Computed values

[ωB97X-D3(BJ)] the gas-phase oxidative addition CuCp + SiH2Cl2 → CuH(SiHCl2)Cp (remark: a species has a lower, rearranged form; a species is a high-lying triplet, not what would really form): silicon–hydrogen distance across the broken bond in the product = 2.89 Å, Si–H Mayer bond order in the product (broken bond) = 0.03, Cu-Si distance in the product (new bond) = 2.32 Å, Mayer bond order between the newly bonded Cu and Si atoms in the product = 0.72, Cu-H distance in the product (new bond) = 1.54 Å, Mayer bond order between the newly bonded Cu and H atoms in the product = 0.85
[B3LYP-D4/C-PCM] the second intermediate in the aqueous oxidation of the Si-H bond of SiF3-H by ClO⁻, 3 further explicit waters, etchant at 1 mol/L, multistep oxidation; at this point: adduct: distance between the central Si and the leaving H = 1.486 Å
[B3LYP-D4/C-PCM] second intermediate in the aqueous cleavage of the Si-H bond of Si(SiH3)F2-H (a cluster model of silicon) by NH2O⁻, 3 further explicit waters, etchant at 1 mol/L, associative path; at this point: adduct: distance between the central Si and the leaving H = 1.529 Å
[ωB97X-D3(BJ)] the gas-phase oxidative addition Ru(CH2CHCHCH2)(CO)2 + SiH2Cl2 → RuH(CH2CHCHCH2)(SiHCl2)(CO)2 (remark: a species has a lower, rearranged form; the bond is only partly broken in the product): silicon–hydrogen distance across the broken bond in the product = 1.96 Å, Si–H Mayer bond order in the product (broken bond) = 0.28, Mayer bond order between the newly bonded Ru and H atoms in the product = 0.62
[B3LYP-D4/C-PCM] transition state in the aqueous cleavage of the Si-H bond of Si(GeH3)3-H (a cluster model of SiGe) by HF with H3O⁺, 3 further explicit waters, etchant at 1 mol/L, its parts already together, direct path with no adduct; at this point: Si-F forms, Si-H breaks and 3 H transfers: distance between the central Si and the leaving H = 1.717 Å, unsigned wavenumber of the imaginary mode = 1031 cm-1, Si···F distance for the bond being formed = 1.842 Å, angle between the forming bond and the leaving-group bond = 179 deg
[B3LYP-D4/C-PCM] transition state in the aqueous oxidation of the Si-H bond of Si(OSiH3)(SiH3)2-H (a cluster model of silicon's native oxide) by H2SO5, 3 further explicit waters, etchant at 1 mol/L, its parts already together, one-step oxidation; at this point: Si-O forms, H-O forms, Si-H breaks, O-O breaks and H transfer: distance between the central Si and the leaving H = 1.521 Å, unsigned wavenumber of the imaginary mode = 470 cm-1, Si···O distance for the bond being formed = 1.972 Å, angle between the forming bond and the leaving-group bond = 63 deg
[B3LYP-D4/C-PCM] third transition state in the aqueous cleavage of the Si-H bond of SiH2(OH)-H by OH⁻, 3 further explicit waters, etchant at 1 mol/L, associative path; at this point: H transfer: distance between the central Si and the leaving H = 3.386 Å, unsigned wavenumber of the imaginary mode = 1230 cm-1
[B3LYP-D4/C-PCM] the first transition state in the aqueous oxidation of the Si-H bond of Si(SiH3)F2-H (a cluster model of silicon) by H2O2 with HF, 3 further explicit waters, etchant at 1 mol/L, its parts already together, multistep oxidation; at this point: Si-O forms and H transfer: distance between the central Si and the leaving H = 1.483 Å, unsigned wavenumber of the imaginary mode = 388 cm-1, Si···O distance for the bond being formed = 1.934 Å, angle between the forming bond and the leaving-group bond = 81 deg
[B3LYP-D4/C-PCM] first intermediate in the aqueous cleavage of the Si-H bond of SiF3-H by F⁻ with NH4⁺, 3 further explicit waters, etchant at 1 mol/L, its parts already together, associative path; at this point: adduct: distance between the central Si and the leaving H = 1.469 Å
[ωB97X-D3(BJ)] reactant complex of the gas-phase oxidative addition Cu(hfac) + SiH2Cl2 → CuH(SiHCl2)(hfac), singlet; hfac: hexafluoroacetylacetonate: d(Si–H) for the bond broken by the reaction = 1.47 Å, Mayer bond order of the reaction's scissile Si–H bond = 0.95, d(Cu–Si) for the bond formed by the reaction = 3.07 Å, Mayer bond order of the Cu–Si bond formed in the reaction = 0.06, d(Cu–H) for the bond formed by the reaction = 3.24 Å, Mayer bond order of the Cu–H bond formed in the reaction = 0.00
[B3LYP-D4/C-PCM] first intermediate in the aqueous cleavage of the Si-H bond of Si(OSiH3)(SiH3)2-H (a cluster model of silicon's native oxide) by HF with H3O⁺, 3 further explicit waters, etchant at 1 mol/L, its parts already together, associative path; at this point: adduct: distance between the central Si and the leaving H = 1.481 Å, new Si–F bond length = 1.735 Å, ∠(new ligand–central atom–leaving group) = 97 deg
[B3LYP-D4/C-PCM] transition state in the aqueous cleavage of the Si-H bond of SiH2(GeH3)-H (a cluster model of SiGe) by water (helped by H3PO4), 3 further explicit waters, etchant at 1 mol/L, direct path with no adduct; at this point: Si-O forms, Si-H breaks and 4 H transfers: distance between the central Si and the leaving H = 1.737 Å, unsigned wavenumber of the imaginary mode = 738 cm-1, Si···O distance for the bond being formed = 1.951 Å, angle between the forming bond and the leaving-group bond = 174 deg
[ωB97X-D3(BJ)] reactant complex of the gas-phase ligand exchange SiH2Cl2 + Si(CH3)3(N(CH3)2) → SiHCl2N(CH3)2 + SiH(CH3)3, spin multiplicity 1: d(Si–H) for the bond broken by the reaction = 1.47 Å, Mayer bond order of the reaction's scissile Si–H bond = 0.93, d(Si–N) for the bond broken by the reaction = 1.80 Å, Mayer bond order of the reaction's scissile Si–N bond = 0.84, d(Si–N) for the bond formed by the reaction = 2.32 Å, Mayer bond order of the Si–N bond formed in the reaction = 0.34
[B3LYP-D4/C-PCM] second transition state in the aqueous oxidation of the Si-H bond of Si(SiH3)(OH)2-H (a cluster model of silicon) by H2O2 with HCl, 3 further explicit waters, etchant at 1 mol/L, its parts already together, multistep oxidation; at this point: H-O forms, Si-H breaks, O-O breaks and 2 H transfers: distance between the central Si and the leaving H = 1.560 Å, unsigned wavenumber of the imaginary mode = 550 cm-1